We ran RPBE//r2SCAN+rVV10 on the removal of one surface atom as SiCl2(g) on originally adsorbate-free Si(111) in the (2×2) adatom/rest-atom reconstruction, with 3.9 Cl nm⁻² added by adsorption (1.53 nm² surface cell) (remark: not checked against measurements; an upper bound) and found that its minimum removal energy over the sites sampled, any ligands coming from the surface is 3.47 eV.